First-principles data

r2SCANh gives rhombohedral GaAl2B2N5 (R3m) (on the lattice of InAl2B2N5) a theoretical VBM–CBM gap of 3.85 eV. PET-OMat-S (machine-learned potential) gives triclinic Hf3ZrTi2N6 (P-1) (+1.6% biaxial strain in the (001) plane) an E(ε) − E(0) of 7.317 meV per atom and an average in-plane stress (σxx + σyy)/2 (tensile > 0) of 6.507 GPa. PET-OMAD-S (machine-learned potential) predicts that monoclinic ordered InP0.75As0.25 (Cm) (+0.5% biaxial strain in the (010) plane) has a volume per atom of 26.2 Å³ per atom. DFT-PBE gives trigonal ZnAl2CGe (P3m1) (at 8 GPa) an electronic density of states near the Fermi level (within about 0.2 eV) of 0.368 states/eV per atom. DFT-PBE gives hexagonal MgLaTl (P-62m) (+0.8% uniaxial strain along [11-20]) (remark: doubtful) an electronic density of states near the Fermi level (within about 0.2 eV) of 0.276 states/eV per atom. MS2 gives a sheet of WReS4 (+0.5% biaxial strain in its plane) a vacuum work function of 4.42 eV. DFT-PBEsol gives CoB (Pnma) (-1.2% uniaxial strain along [100]) (remark: doubtful) an electronic density of states near the Fermi level (within about 0.2 eV) of 0.149 states/eV per atom. GLLB-SC predicts that niningerite (MgS) (+1% biaxial strain in the (001) plane) has a directionally averaged hole effective mass (harmonic mean) of 0.579 m₀. LAK predicts that tetragonal ordered Hf0.5Ti0.5N (P4/mmm) (+1.5% biaxial strain in the (001) plane) has an electronic density of states near the Fermi level (within about 0.2 eV) of 0.430 states/eV per atom, a Fermi velocity averaged over the Fermi surface of 7.123 10⁵ m/s and an average in-plane stress (σxx + σyy)/2 (tensile > 0) of 8.714 GPa. PET-OMAD-S (machine-learned potential) gives tetragonal Hf2SnSiO8 (I-4m2) (-1.5% biaxial strain in the (001) plane) a volume per atom of 11.6 Å³ per atom. HSE06@PBE predicts that a 2D slab of As4P3Br3 (+1.2% uniaxial strain along a shortest lattice vector) has a theoretical smallest valence-to-conduction band gap at the same k-point of 1.492 eV. DFT-r2SCAN predicts that tetragonal ordered Sn0.5Ge0.25Si0.25 (P-4m2) (+1% uniaxial strain along [110]) has an average transverse strain of -0.287 %.